DFT results

We ran r²SCAN on HSE06 geometries on a Nb(C) center in C (Fd3̄m, #227) (charge -1, spin 1, about Td symmetry, nucleus: C with 4 C at 1.49 to 1.56 Å, 2.59 Å from the atom with the most spin, mean of 12 alike) (remark: in a test radical the isotropic part was over 25% off the all-electron value) and found that its isotropic ¹³C hyperfine coupling a is 30.8 MHz and its axial ¹³C hyperfine coupling b (A∥ = a + 2b) is 1.18 MHz. We ran HSE06 on a Cl(C)-Si(C) pair in 4H-SiC (4H polytype, charge +2, spin 1/2, on the hexagonal site of C and the quasi-cubic site of C, about Cs symmetry, nucleus: C with 4 Si at 1.87 to 1.90 Å, 4.37 Å from the atom with the most spin, mean of 2 alike) and found that its isotropic ¹³C hyperfine coupling a is 21.1 MHz, its axial ¹³C hyperfine coupling b (A∥ = a + 2b) is 1.20 MHz, its net spin on the atom (in its Voronoi cell) is 0.013 electrons, its net s spin on the atom (in its PAW sphere) is 0.003 electrons and its net p spin on the atom (in its PAW sphere) is 0.006 electrons.